When NaAsTe2 in R-3m is calculated with DFT-PBEsol, the bulk modulus is 36 GPa.
When MnGa12 in Im-3 is calculated with SevenNet-l3i5 (machine-learned potential), the bulk modulus is 50 GPa.
When RhIr2Al4 in R-3m is calculated with SevenNet-l3i5 (machine-learned potential), the bulk modulus is 173 GPa.
When Ti2MoSi in Ama2 is calculated with DFT-PBEsol, the bulk modulus is 178 GPa.
We ran DFT-r2SCAN on YSc2Al3N6 in P3m1 and found that its bulk modulus is 223 GPa.
When LaCaNi4In2 in P-6m2 is calculated with DFT-HSE06, the bulk modulus is 62 GPa.
When ScRhPtAu in Pmmm is calculated with DFT-HSE06, the bulk modulus is 186 GPa.
We ran DFT-PBEsol on In2SSe2 in Cm and found that its bulk modulus is 24 GPa.
When K2CaSnS4 in P2/m is calculated with BEEF-vdW, the bulk modulus is 37 GPa.
We ran HISS on MgPt2Zn3 in P6/mmm and found that its bulk modulus is 126 GPa.
When Hg3SbAs2P3 in P31m is calculated with rVV10, the bulk modulus is 24 GPa.
When Al3N2P in P3m1 is calculated with DFT-HSE06, the bulk modulus is 146 GPa.
When MgSnF6 in Fm-3m is calculated with DFT-PBEsol, the bulk modulus is 79 GPa.
We ran DFT-PBEsol on ordered In0.8Al0.2P0.2Sb0.8 in I-4m2 and found that its bulk modulus is 48 GPa.
When Cs2SrCdBr6 in Fm-3m is calculated with DFT-PBEsol, the bulk modulus is 24 GPa.
When Cu2GeSe3 in P31m is calculated with PET-MAD-S 1.6 (machine-learned potential), the bulk modulus is 61 GPa.